DFT results

Q: What does ωB97M-V//ωB97X-D3(BJ) give for the gas-phase dissociative ionization e⁻ + Zr(MeCp)2 → Zr(MeCp) + MeCp⁺ + 2 e⁻ (remark: not checked against measurements; a ground state's spin is unsure)?
A: The thermochemical reaction threshold ΔE(0 K) is 12.88 eV.

Q: What does r2SCAN-D4//ωB97X-D3(BJ) give for dissociative electron attachment to gas-phase InF(OH) yielding In(OH)⁻ + F (remark: not checked against measurements)?
A: The thermochemical reaction threshold ΔE(0 K) is 2.85 eV.

Task: estimate the B2GP-PLYP-D3(BJ)//ωB97X-D3(BJ) result for the gas-phase dissociative electron attachment e⁻ + RhCp(C2Me2) → Rh(C2Me2) + Cp⁻ (C2Me2: 2-butyne) (remark: not checked against measurements).
Answer: thermochemical reaction threshold ΔE(0 K) 2.27 eV

Q: What does PBE0-D3(BJ)//ωB97X-D3(BJ) give for the gas-phase ion-pair formation e⁻ + HfCl3(StBu) → HfCl3⁻ + StBu⁺ (rearranged) + e⁻ (remark: not checked against measurements)?
A: The thermochemical reaction threshold ΔE(0 K) is 9.02 eV.

Q: What does B2GP-PLYP-D3(BJ)//ωB97X-D3(BJ) give for the gas-phase ion-pair formation e⁻ + SiF(NMe2)3 → SiF(NMe2)2⁺ + NMe2⁻ + e⁻ (remark: not checked against measurements)?
A: The thermochemical reaction threshold ΔE(0 K) is 9.63 eV.

Q: What does PBE0-D3(BJ)//ωB97X-D3(BJ) give for the gas-phase dissociative ionization e⁻ + GaH2(OMe) → GaH2 + OCH3⁺ (rearranged) + 2 e⁻ (remark: not checked against measurements)?
A: The thermochemical reaction threshold ΔE(0 K) is 11.16 eV.

Task: estimate the B2GP-PLYP-D3(BJ)//ωB97X-D3(BJ) result for the gas-phase dissociative electron attachment e⁻ + GeMe(CF3) → GeMe⁻ + CF3 (remark: not checked against measurements).
Answer: thermochemical reaction threshold ΔE(0 K) 2.01 eV

Task: estimate the r2SCAN-D4//ωB97X-D3(BJ) result for the gas-phase DEA reaction GeH2Br2 + e⁻ → GeH2Br + Br⁻ (remark: not checked against measurements).
Answer: thermochemical reaction threshold ΔE(0 K) 0.08 eV

Q: What does B2GP-PLYP-D3(BJ)//ωB97X-D3(BJ) give for the gas-phase dissociative electron attachment e⁻ + Y(tBu)Cl2 → YCl2⁻ + tBu (remark: not checked against measurements)?
A: The thermochemical reaction threshold ΔE(0 K) is 0.96 eV.

Task: estimate the r2SCAN-D4//ωB97X-D3(BJ) result for the gas-phase dissociative electron attachment e⁻ + PH(NH2) → PH⁻ + NH2 (remark: not checked against measurements; a structure keeps a stray imaginary mode).
Answer: thermochemical reaction threshold ΔE(0 K) 2.20 eV

Q: What does PBE0-D3(BJ)//ωB97X-D3(BJ) give for the gas-phase dissociative electron attachment e⁻ + InMe(OMe)2 → InMe(OMe) + OCH3⁻ (remark: not checked against measurements)?
A: The thermochemical reaction threshold ΔE(0 K) is 1.48 eV.

Q: What does r2SCAN-D4//ωB97X-D3(BJ) give for dissociative electron ionisation of an isolated NbCl5(OH2) molecule into NbCl4(OH2)⁺, atomic chlorine and 2 outgoing electrons (remark: not checked against measurements)?
A: The thermochemical reaction threshold ΔE(0 K) is 10.38 eV.

Task: estimate the B2GP-PLYP-D3(BJ)//ωB97X-D3(BJ) result for the HfCl3⁻ + NH2 channel of dissociative attachment to HfCl3(NH2) in the gas phase (remark: not checked against measurements).
Answer: thermochemical reaction threshold ΔE(0 K) 3.33 eV

Task: estimate the r2SCAN-D4//ωB97X-D3(BJ) result for the gas-phase dissociative electron attachment e⁻ + WO2(OiPr)2 → WO(OiPr)2⁻ + O (remark: not checked against measurements).
Answer: thermochemical reaction threshold ΔE(0 K) 6.87 eV

Q: What does B2GP-PLYP-D3(BJ)//ωB97X-D3(BJ) give for dissociative electron attachment to gas-phase TiHCl yielding TiCl⁻ + H (remark: not checked against measurements)?
A: The thermochemical reaction threshold ΔE(0 K) is 1.61 eV.

Task: estimate the ωB97M-V//ωB97X-D3(BJ) result for dissociative electron attachment to gas-phase TiClI yielding TiCl⁻ + I (remark: not checked against measurements).
Answer: thermochemical reaction threshold ΔE(0 K) 2.35 eV

Q: What does PBE0-D3(BJ)//ωB97X-D3(BJ) give for electron-impact ion-pair formation from gas-phase CF3CH2OH giving rearranged OCH2CF3⁺ and H⁻ (parent molecule: 2,2,2-trifluoroethanol) (remark: not checked against measurements)?
A: The thermochemical reaction threshold ΔE(0 K) is 11.68 eV.

Q: What does ωB97M-V//ωB97X-D3(BJ) give for the gas-phase dissociative ionization e⁻ + TiF4(NCMe) → TiF3(NCMe) + F⁺ + 2 e⁻ (NCMe: acetonitrile) (remark: not checked against measurements)?
A: The thermochemical reaction threshold ΔE(0 K) is 22.67 eV.

Q: What does CCSD(T)//ωB97X-D3(BJ) give for the gas-phase dissociative ionization e⁻ + GaMe(NMe3) → GaMe⁺ + NMe3 + 2 e⁻ (remark: not checked against measurements)?
A: The thermochemical reaction threshold ΔE(0 K) is 8.38 eV.

Task: estimate the B2GP-PLYP-D3(BJ)//ωB97X-D3(BJ) result for the gas-phase dissociative ionization e⁻ + Zn(OH)(iPr-amd) → Zn(OH) + iPr-amd⁺ (rearranged) + 2 e⁻ (iPr-amd: N,N'-diisopropylacetamidinato) (remark: not checked against measurements).
Answer: thermochemical reaction threshold ΔE(0 K) 9.25 eV

Q: What does ωB97M-V//ωB97X-D3(BJ) give for the gas-phase ion-pair dissociation e⁻ + FeF2(CO)2 → FeF(CO)2⁺ + F⁻ + e⁻ (remark: not checked against measurements)?
A: The thermochemical reaction threshold ΔE(0 K) is 8.84 eV.

Q: What does ωB97M-V//ωB97X-D3(BJ) give for the gas-phase dissociative ionization e⁻ + Ir(CO)(NO) → Ir(CO) + NO⁺ + 2 e⁻ (remark: not checked against measurements; unsure, as CCSD(T) disagrees)?
A: The thermochemical reaction threshold ΔE(0 K) is 11.38 eV.

Task: estimate the PBE0-D3(BJ)//ωB97X-D3(BJ) result for the gas-phase dissociative electron attachment e⁻ + GeH2(CO) → GeH2⁻ + CO (remark: not checked against measurements).
Answer: thermochemical reaction threshold ΔE(0 K) -0.24 eV

Task: estimate the B2GP-PLYP-D3(BJ)//ωB97X-D3(BJ) result for the gas-phase dissociative ionization e⁻ + GaMe3(OH2) → GaMe3 + H2O⁺ + 2 e⁻ (remark: not checked against measurements).
Answer: thermochemical reaction threshold ΔE(0 K) 12.86 eV

Q: What does B2GP-PLYP-D3(BJ)//ωB97X-D3(BJ) give for the gas-phase reaction e + WHF2 → WHF + F⁺ + 2e (remark: not checked against measurements; a ground state's spin is unsure)?
A: The thermochemical reaction threshold ΔE(0 K) is 23.28 eV.

Task: estimate the PBE0-D3(BJ)//ωB97X-D3(BJ) result for the gas-phase dissociative ionization e⁻ + ReO2(OMe) → ReO(OMe)⁺ + O + 2 e⁻ (remark: not checked against measurements).
Answer: thermochemical reaction threshold ΔE(0 K) 14.76 eV

Task: estimate the B2GP-PLYP-D3(BJ)//ωB97X-D3(BJ) result for the gas-phase dissociative electron attachment e⁻ + RhCp(thf) → RhCp⁻ + THF (thf: tetrahydrofuran) (remark: not checked against measurements).
Answer: thermochemical reaction threshold ΔE(0 K) 0.22 eV

Q: What does B2GP-PLYP-D3(BJ)//ωB97X-D3(BJ) give for the gas-phase dissociative electron attachment e⁻ + InMe2(tBu) → InMe(tBu)⁻ + CH3 (remark: not checked against measurements)?
A: The thermochemical reaction threshold ΔE(0 K) is 1.21 eV.

Task: estimate the PBE0-D3(BJ)//ωB97X-D3(BJ) result for the gas-phase dissociative ionization e⁻ + SbMe2(NCO) → SbMe2⁺ + NCO + 2 e⁻ (remark: not checked against measurements).
Answer: thermochemical reaction threshold ΔE(0 K) 11.00 eV

Task: estimate the ωB97M-V//ωB97X-D3(BJ) result for dissociative electron ionisation of an isolated TaF4Cl molecule into TaF3Cl⁺, atomic fluorine and 2 outgoing electrons (remark: not checked against measurements).
Answer: thermochemical reaction threshold ΔE(0 K) 13.38 eV

Q: What does ωB97M-V//ωB97X-D3(BJ) give for the gas-phase dissociative electron attachment e⁻ + HNCO → NCO + H⁻ (parent molecule: isocyanic acid) (remark: not checked against measurements)?
A: The thermochemical reaction threshold ΔE(0 K) is 3.94 eV.

Q: What does PBE0-D3(BJ)//ωB97X-D3(BJ) give for the dissociative (e,2e) ionization of gas-phase Al(NCO)3 to NCO⁺ and neutral Al(NCO)2 (remark: not checked against measurements)?
A: The thermochemical reaction threshold ΔE(0 K) is 16.89 eV.